{"formula": "Si(110) with a single fluorine atom chemisorbed on each first-layer silicon atom", "case": "etch step (*Si)(*SiF)2SiF + MeOH(g) → (*Si)(*SiF)2Si(OCH3) + HF(g) (MeOH replacing F), simulation cell of 1.25 nm²", "xc": "HSE06-D3(BJ)//r2SCAN+rVV10 with a ωB97M-V cluster correction", "remark": "not checked against measurements", "adsorption energy before reaction (negative if bound) [eV]": -0.50, "reaction energy (from the separated reactants to the separated products) [eV]": 0.09, "reaction energy (from the separated reactants to the adsorbed products, before desorption) [eV]": 0.21, "desorption energy of the gaseous product [eV]": -0.13}
{"formula": "interstitial H at the coincidence interface of C54 TiSi2(001) with bcc Ta(110)", "case": "most stable site, one solute atom per 1.18 nm², matched at 6:15 surface cells, rotated by 10.7°, Ta strained by 1.6% and 0.2%, with a the shortest axis and c the longest", "xc": "r²SCAN", "remark": "an idealized interface, with no sites tried inside the Ta", "shortest H-Ta distance from the solute [Å]": 1.92, "Bader charge of the H solute [e]": -0.71, "Voronoi volume of the H solute [Å³]": 10.5}
{"formula": "amorphous Ta2O5 with 4.7×10¹⁴ OH/cm²", "case": "MoO2Cl2 adsorbed on a full inhibitor layer of ethanol (bound by EtOH + OH* → C2H5O* + H2O; 4.7 per nm²), A = 1.27 nm² per cell", "xc": "optB88-vdW//r2SCAN+rVV10", "remark": "not checked against measurements; one patch of a glass that a learned potential made; the slab has a lower form", "molecular adsorption energy (negative if bound) [eV]": -0.91}
{"formula": "Co guest atoms at the symmetric (10-13)[1-210] tilt boundary of hcp Ru", "case": "substitutional (Ru replaced), solute loading 1.5 atoms per nm²", "xc": "r²SCAN", "remark": "the functionals differ on the solute's moment", "magnetic moment of the Co solute [μB]": 1.70}